formula & symmetry & case & method & remark & result \\
\hline
Al$_2$As$_2$InN & No. 8 & - & HISS & doubtful & computed electronic band gap 0.32 eV \\
ClSbSr$_2$ & No. 166 & - & PBEsol & - & volume per atom 33.3 A^3/atom \\
RhRuZr$_2$ & No. 225 & - & PBEsol & - & lowest q = 0 optical phonon frequency ν$_{opt}$ (minus sign if imaginary) 138.8 1/cm; electron-phonon coupling constant λ 0.638; electron mean free path at 300 K 3.995 nm \\
Al2CO & I-42d & - & PET-OMat-S (machine-learned potential) & without LO-TO splitting & top zone-centre optical mode 786 1/cm \\
F$_6$NiZr & No. 225 & under biaxial strain of +1.5% in the (001) plane, other dimensions fixed & PBEsol & without LO-TO splitting & top zone-centre optical mode 632 1/cm \\
tetragonal NbO$_4$Y & No. 88 & (001) biaxial strain, ε = +2.4% & r²SCAN & - & static dielectric constant κ 18.4 \\
AgCl$_6$IrK$_2$ & No. 164 & - & PBEsol & - & hole eff. mass (directional harmonic avg.) 1.768 m₀; Hill shear modulus 4.53 GPa; Young's modulus (Voigt–Reuss–Hill average) 12.28 GPa; C11 25.78 GPa; C12 10.58 GPa \\
CuNbNi$_6$ & No. 65 & (001) biaxial strain, ε = -3% & vdW-DF2 & - & DOS within ~0.2 eV of E$_F$ 0.895 states/eV per atom \\
Cs$_2$H$_9$Ni$_3$Rb & No. 166 & - & r²SCAN & - & DOS within ~0.4 eV of E$_F$ 0.246 states/eV per atom \\
AgI$_6$LaLi$_2$ & No. 164 & - & r²SCAN & - & CBM effective mass 3.94 m₀ \\
AuSn2Sb & R-3m & +1% biaxial strain in the (0001) plane & LAK & - & DOS within ~0.2 eV of E$_F$ 0.403 states/eV per atom; average Fermi velocity 9.921 10⁵ m/s; strain energy per atom 0.961 meV per atom; ⟨σ$_∥$⟩ (tension positive) 0.502 GPa \\
AlCuIrZr & No. 216 & - & LDA & - & heat of formation -0.65 eV per atom \\
BrClIRb$_3$ & No. 44 & - & PBEsol & - & computed electronic band gap 3.88 eV \\
PbSn$_3$ & No. 221 & - & PBEsol & - & computed electronic band gap 0.00 eV \\
NbSi$_6$VW & No. 42 & - & HSE06 & - & DOS within ~0.2 eV of E$_F$ 0.256 states/eV per atom \\
PbSn$_2$Te$_3$ & No. 71 & - & LDA & - & volume per atom 31.2 A^3/atom \\
Cd5SnS4Se2 & P-3m1 & - & r²SCAN & - & lattice parameter a 3.957 Å; cell parameter along the c axis 19.33 Å; volumetric mass density 6.125 g cm⁻³; nearest-neighbor distance averaged over all atoms 2.779 Å \\
Ca4GeS5 & I4 & - & HSE06 & - & heat of formation -1.88 eV per atom \\
AgSc$_3$Si$_2$Zn$_3$ & No. 189 & - & PET-MAD-S 1.6 (machine-learned potential) & - & K$_0$ 94 GPa \\
AgRbTe & No. 187 & using the CsAgTe cell parameters & MN15-L & - & computed electronic band gap 0.30 eV \\
W3MoC2Si2 & P3m1 & - & HSE12s+SOC & - & computed electronic band gap 0.00 eV \\
CuGe$_2$LaSi & No. 107 & - & optB88-vdW & - & volume per atom 19.6 A^3/atom \\
AlV$_5$ & No. 65 & pressure: 20 GPa & HISS & - & lowest q = 0 optical phonon frequency ν$_{opt}$ (minus sign if imaginary) 175.2 1/cm \\
AuPt & No. 123 & superlattice period 1 + 1 & LDA & - & DOS within ~0.4 eV of E$_F$ 0.945 states/eV per atom \\